DFT results

formula & symmetry & functional & shear modulus G [GPa] & tensile modulus [GPa] \\
\hline
orthorhombic GeS & Ama2, no. 40 & r2SCAN+rVV10 & 15 & 38 \\
LuWO4 & P2/c & r2SCAN+U+rVV10 & 78 & 204 \\
monoclinic ZrHf$_{2}$O$_{6}$ & P2$_{1}$/c, no. 14 & r2SCAN & 99 & 255 \\
cubic Ta$_{4}$SrNa$_{3}$O$_{12}$ & Im$\bar{3}$, no. 204 & r2SCAN & 109 & 263 \\
cubic Y$_{3}$AsSe$_{3}$ & Pm$\bar{3}$m, no. 221 & r2SCAN & 47 & 115 \\
monoclinic TaNiLaCaO$_{6}$ & Pc, no. 7 & r2SCAN+U & 76 & 198 \\
Hf9Co6Sb10 & P-4 & r2SCAN+rVV10 & 63 & 160 \\
monoclinic Bi$_{2}$SrO$_{4}$ & C2/m, no. 12 & r2SCAN+U & 15 & 37 \\
NaAlCr4Te8 & F-43m & r2SCAN & 17 & 46 \\
HfZr4N5 & I4/m & r2SCAN & 158 & 396 \\
neodymium samarium tantalum nitride (Nd2SmTaN4) & C2/c & PBEsol & 113 & 281 \\
tetragonal HfMnLi$_{2}$O$_{4}$ & P4$_{1}$, no. 76 & r2SCAN+U & 49 & 123 \\
rhombohedral Sn$_{3}$AuRh & R3m, no. 160 & r2SCAN & 25 & 68 \\
hexagonal InLi$_{2}$ & P6/mmm, no. 191 & r2SCAN & 26 & 62 \\
tetragonal Ga$_{2}$BeSiN$_{4}$ & I$\bar{4}$, no. 82 & r2SCAN & 145 & 354 \\
orthorhombic InBaKP$_{2}$ & Pbcm, no. 57 & r2SCAN+rVV10 & 13 & 34 \\